DFT results

| compound | case | functional | remark | result |
|---|---|---|---|---|
| Pca2_1 HfO2:Ca with 3.12% Ca on the cation sublattice and 1.56% compensating plus 3.12% uncompensated V_O on the O sublattice | fully relaxed (zero stress), one Hf31CaO61 SQS realization, single ferroelectric domain, Voigt axes 1 ∥ long lattice vector and 3 ∥ P counted from fluorite | DFT-LDA | not checked against measurements | piezoelectric strain coefficient d33 -3.4 pm/V; piezoelectric strain coefficient d31 -0.5 pm/V; piezoelectric strain coefficient d32 -1.9 pm/V; piezoelectric strain coefficient d15 -1.2 pm/V; piezoelectric strain coefficient d24 7.3 pm/V; piezoelectric strain coefficient d33,f of a laterally clamped film, along c -4.29 pm/V |
| Mg-Sn co-doped wurtzite GaN with 16.7% Mg and 16.7% Sn on the cation sites | σ = 0, monodomain, single SQS configuration, Ga32Mg8Sn8N48 | GGA-PBEsol | the same calculation in r2SCAN+rVV10 missed its lab check | piezoelectric strain coefficient d33 4.9 pm/V; piezoelectric strain coefficient d31 -2.4 pm/V; piezoelectric strain coefficient d15 -4.5 pm/V; piezoelectric strain coefficient d33,f of a laterally clamped film, along c 3.53 pm/V |
| o-HfO2 (Pca2_1) anion-doped with Se on 1.56% of the anion sublattice | stress-free Hf32O63Se cell, monodomain, 1 = long axis, 3 = polarization direction with fluorite as the nonpolar reference | r²SCAN | not checked against measurements | piezoelectric strain coefficient d33 -1.8 pm/V; piezoelectric strain coefficient d31 -3.7 pm/V; piezoelectric strain coefficient d32 -1.9 pm/V; piezoelectric strain coefficient d15 -3.4 pm/V; piezoelectric strain coefficient d24 7.4 pm/V; piezoelectric strain coefficient d33,f of a laterally clamped film, along c -3.48 pm/V |